Computed values

crystal	symmetry	method	formation energy [eV/atom]
CuMg30NbO32	P4/mmm	r²SCAN	-2.83